- wz-Al₀.₇₅Sc₀.₂₅N with a cation-site Y concentration of 8.33%, unstressed, one Al₃₂Sc₁₂Y₄N₄₈ SQS, uniform polarity inversion across the flat-layer hexagonal state: PBEsol (remark: the same calculation in r2SCAN+rVV10 missed its lab check; real films switch at far lower fields) ideal coercive field from the steepest point of the switching energy profile, forward 12.7 MV/cm, intrinsic coercive field for backward switching, from the steepest slope of the energy path 11.5 MV/cm
- polar o-Hf₀.₅Zr₀.₅O₂ with 6.25% of the cations replaced by Ti, film orientation (001), biaxial strain +2%, one Hf₁₅Zr₁₅Ti₂O₆₄ SQS, switching path: uniform, polar ↔ spacer layer swap: r2SCAN (remark: the same calculation in r2SCAN+rVV10 missed its lab check; real films switch at far lower fields) ideal coercive field from the steepest point of the switching energy profile, forward 26.7 MV/cm, intrinsic coercive field for backward switching, from the steepest slope of the energy path 29.7 MV/cm
- electron-induced dipolar dissociation of gaseous Hf(OH)₄ into Hf(OH)₃⁺ and OH⁻: CCSD(T)//ωB97X-D3(BJ) (remark: not checked against measurements) 0 K thermochemical limit for the reaction 10.32 eV
- gas-phase ion-pair formation e⁻ + Ru(Me-amd)(CO) → Ru(Me-amd)⁻ + CO⁺ + e⁻, Me-amd: N,N'-dimethylacetamidinato: PBE0-D3(BJ)//ωB97X-D3(BJ) (remark: not checked against measurements) 0 K thermochemical limit for the reaction 16.21 eV
- O vacancy decorated with H and F near the interface of amorphous Al₂O₃ on amorphous InGaZnO₄, a-Al₂O₃ side of interface 2, d = 0.4 Å: r2SCAN (remark: one site in one model; includes a wider rearrangement of the stack; not checked against measurements) binding energy (positive if bound) relative to a free H atom and a free F atom (charge +1 before and after) 8.83 eV, binding energy (positive if bound) relative to a free H atom and a free F atom (charge 0 before and after) 8.93 eV
- Mo [Im-3m], Ni on Mo's site at the 1/2⟨111⟩ edge dislocation, Burgers vector 1/2⟨111⟩, line along ⟨112⟩, glide plane (110), one defect per 7.7 Å of line: r2SCAN on PBEsol geometries (remark: this method missed its lab check in other metals) defect–dislocation binding energy, positive for attraction 1.57 eV
- gas-phase reaction ZnCl(NHEt) → ZnHCl + HN=CHMe: transition-state theory on ωB97M(2)//PBE0-D3(BJ) (remark: not checked against measurements) base-10 logarithm of the high-pressure limiting rate constant (in s⁻¹) at 200 °C -6.9, base-10 logarithm of the high-pressure limiting rate constant (in s⁻¹) at 300 °C -3.4, base-10 logarithm of the high-pressure limiting rate constant (in s⁻¹) at 400 °C -0.9
- gas-phase reaction GeMe4 + NH3 → GeMe3(NH2) + CH4: PBE0-D3(BJ) (remark: not checked against measurements) molar enthalpy of reaction, Δ_rH_m, at 298 K -21.2 kJ/mol, ΔS(298 K, 1 bar) for the reaction 12 J/(mol K)
- copper [#225], free-standing (110) nanofilm (thickness 4.05 nm), 32 monolayers, 300 K, transport along [11̄0]: RPBE on rescaled r2SCAN geometries (remark: not checked against measurements) width-normalized ballistic conductance 58.7 G₀/nm, area-normalized ballistic conductance 1.09 ×10¹⁵ S/m², (G_bal/A)/(G_bal/A)_bulk 0.978, conductivity normalised by its bulk value at the same constant τ 0.940
- amorphous InGaZnO₄ generated with a cooling rate of 270 K/ps, O atom (bonded to 1 In, 1 Ga and 2 Zn; 3.85 Å from the defect) at interstitial H (charge -1; as H on metal; nearest metals Ga at 1.8 Å, Zn at 1.8 Å, Zn at 2.0 Å, Ga at 2.7 Å and In at 3.5 Å): HSE06 on r2SCAN geometries (remark: such values missed their lab check; a learned potential made the glass; usually not the lowest form at this charge) ¹⁷O NMR quadrupolar coupling parameter C_Q -1.87 MHz
- nickel monoaluminide [#221], free-standing (111) nanofilm (thickness 1.07 nm), conduction along [101̄] at 300 K, ordered array of 7.1 nitrogen adatoms per nm² on the upper face of 13 atomic layers ending in aluminum on both sides: PBEsol on rescaled r2SCAN geometries (remark: not checked against measurements) ballistic electrical conductance per unit width with a rigid -0.2 eV shift of the Fermi level 7.91 G₀/nm, ballistic electrical conductance per unit width with a rigid -0.1 eV shift of the Fermi level 7.73 G₀/nm, ballistic electrical conductance per unit width with a rigid +0.1 eV shift of the Fermi level 7.27 G₀/nm, ballistic electrical conductance per unit width with a rigid +0.2 eV shift of the Fermi level 7.05 G₀/nm
- the gas-phase dissociative ionization e⁻ + GaCl2(NMe2) → GaCl2⁺ + NMe2 + 2 e⁻: r2SCAN-D4//ωB97X-D3(BJ) (remark: not checked against measurements) 0 K thermochemical limit for the reaction 11.17 eV